With DD-r2SCANH, we obtain for In2Ga2PAs3 (space group Pm) a computed largest spacing between adjacent energy levels near the Fermi level of 0.925 eV and a computed highest occupied to lowest unoccupied eigenvalue gap of 0.925 eV.

With hybrid DFT (HSE06), we obtain for the (010) surface plane of NbRhO4 (space group P2/c, No. 13) (thickness t = 5.7 Å) a computed E_g of 2.7 eV.

With hybrid DFT (HSE06), we obtain for a (100)-oriented slab of Y2Ge3N4O3 (roughly 8 angstroms thick, using the ordered phase's crystallographic axes) a CBM depth below vacuum of 3.4 eV.

With DFT (PBEsol), we obtain for NbCaO3 (space group Pnma, No. 62) a computed E_g of 0.0 eV.

With PET-OMat-S (machine-learned potential), we obtain for NbMo2TiTe3Se5 (space group Pm, No. 6) (remark: doubtful: it includes the strain energy of another functional's geometry) a mixing energy relative to TiMo2NbSe8 and TiMo2NbTe8 in the Pmm2 structure of -2.163 meV per atom.

Calculations on the (100) surface of NdRh2Ge2 (space group I4/mmm) (4.1 Å film) with DFT (r2SCAN) yield an electronic DOS in a window of about ±0.2 eV centered on the Fermi energy of 0.925 states/eV per atom, a spin polarization P close to the Fermi level of 53.18 % and a highest spin moment of any atom of 3.089 μB.

With r2SCAN+rVV10, we obtain for a two-dimensional structure of VOBr2 (space group Immm, No. 71) (3-layer-thick film) a magnetization M of 0.2 μB/atom.

With MACE-MPA-0 (machine-learned potential), we obtain for Al6Zn2Rh (space group P-62m, No. 189) a Voigt–Reuss–Hill shear modulus of 30.07 GPa, a Young's modulus (Voigt–Reuss–Hill average) of 80.86 GPa, a C11 of 152.9 GPa, a C12 of 75.42 GPa, a C13 of 67.54 GPa and a C33 of 89.81 GPa.

Calculations on MoWTaN3 (space group P3, No. 143) with hybrid DFT (HSE06) yield an electronic DOS in a window of about ±0.4 eV centered on the Fermi energy of 0.497 states/eV per atom.

Calculations on Cl substituting for S in AgCu2TiS4 (space group I-42m) (1 in 16) with DFT-LDA (remark: doubtful: it includes the strain energy of another functional's geometry) yield an energy of substitution of -0.9 eV.

Calculations on Ag2SiSTe2 (space group Cmc21) with hybrid DFT (HSE06) yield a calculated density of 5.422 g/cm3, a mean NN distance of 2.429 angstrom, a lattice constant a of 13.24 angstrom, a lattice constant b of 7.423 angstrom, a c lattice constant of 6.619 angstrom and a mean Si–neighbor distance (4 nearest neighbors) of 2.356 angstrom.

With DFT (r2SCAN), we obtain for CdSbO3 (space group R3, No. 146) a m_e* of 1.05 m₀.

Calculations on Fr2TeCl6 (space group Fm-3m, No. 225) with PET-MAD-S 1.6 (machine-learned potential) yield a ΔH_f of -1.6 eV atom⁻¹.

Calculations on Sn on the Hf site in HfB2 (space group P-3m1, No. 164) (1/18 substitution) with DFT (PBEsol) yield an energy of substitution of 7.0 eV.

Calculations on Sn4CuCo (space group P4/mmm, No. 123) with hybrid DFT (HSE06) (remark: doubtful: it includes the strain energy of another functional's geometry) yield a ΔH_f of 0.1 eV atom⁻¹.

Calculations on Cu2NiMg4 (space group R-3m, No. 166) with SevenNet-l3i5 (machine-learned potential) yield a C44 of 19.28 GPa, a Poisson's ratio (Hill) of 0.356, a longitudinal wave velocity of the polycrystalline aggregate of 4.699 km/s, a polycrystalline transverse sound velocity of 2.222 km/s and a Debye temperature Θ_D from the average sound velocity of 288.9 K.